Calculated properties

CrMn₂Pt [P4/mmm, no. 123]
functional: r2SCAN + SOC
manganese orbital moment m_orb for S ∥ c: 0.020 μB
platinum orbital moment m_orb for S ∥ c: 0.057 μB
Mn orbital magnetic moment (spin quantization axis along a): 0.020 μB
Pt orbital magnetic moment (spin quantization axis along a): 0.034 μB